First-principles data

[r2SCAN] AlFeSm3S7 (P63, No. 173): enthalpy of formation = -1.9 eV atom⁻¹
[r2SCAN] Zr5AgBi3 (P63/mcm): enthalpy of formation = -0.4 eV atom⁻¹
[r²SCAN+rVV10] Cd3Te2S (P3m1): enthalpy of formation = -0.6 eV atom⁻¹
[r2SCAN] KCu4P2 (R-3m), no spin: enthalpy of formation = -0.3 eV atom⁻¹
[r2SCAN] SnBeAg2Te4 (I-4, No. 82): enthalpy of formation = -0.2 eV atom⁻¹
[r²SCAN+rVV10] aluminum antimonide: enthalpy of formation = -0.2 eV atom⁻¹; vs measured: formation enthalpy -50.4 kJ/mol (zincblende, 298.15 K)
[r2SCAN] Na4RuO4 (P-1): enthalpy of formation = -1.4 eV atom⁻¹
[r²SCAN+rVV10] La5SbTe5 (C2/m, No. 12): enthalpy of formation = -1.8 eV atom⁻¹
[r2SCAN] Cr3B4 (Immm): enthalpy of formation = -0.4 eV atom⁻¹; vs measured: formation enthalpy -281.2 kJ/mol (orthorhombic, 298 K)
[r²SCAN+U+rVV10] Cs6Na2MnW6O24·12H2O (R-3m): enthalpy of formation = -1.7 eV atom⁻¹
[HSE06+D3] InZnAgSe3 (Cm, No. 8): enthalpy of formation = -0.6 eV atom⁻¹
[r2SCAN] zircon-type CrErO4: enthalpy of formation = -2.9 eV atom⁻¹
[r2SCAN] yttrium disulfide (C2/m, No. 12): enthalpy of formation = -2.0 eV atom⁻¹
[r²SCAN+U] CoCu2O4 (Fd-3m, No. 227): enthalpy of formation = -0.9 eV atom⁻¹
[r2SCAN] W2As3 (C2/m, No. 12): enthalpy of formation = -0.1 eV atom⁻¹
[r²SCAN+U] Mn3P4O14 (P21/c, No. 14): enthalpy of formation = -2.4 eV atom⁻¹
[SCAN] Sc2O3 (R-3c): enthalpy of formation = -3.9 eV atom⁻¹; vs measured: Sc2O3 (Ia-3): formation enthalpy -1870 kJ/mol
[r2SCAN] Pt2Th (I4/mmm, No. 139): enthalpy of formation = -1.3 eV atom⁻¹
[r2SCAN] Ta2Ba2O7 (Fd-3m, No. 227): enthalpy of formation = -3.1 eV atom⁻¹
[r2SCAN] Rh5FeSc2B2 (P4/mbm, No. 127): enthalpy of formation = -0.8 eV atom⁻¹
[HSE06] BiGaO4 (P2/c): enthalpy of formation = -1.2 eV atom⁻¹
[r2SCAN] MgCu2SiSeS3 (Cm, No. 8): enthalpy of formation = -0.8 eV atom⁻¹
[r2SCAN] MnScSi (P-62m, No. 189): enthalpy of formation = -0.7 eV atom⁻¹
[r²SCAN+rVV10] stannite ZnCu2SiTe4: enthalpy of formation = -0.2 eV atom⁻¹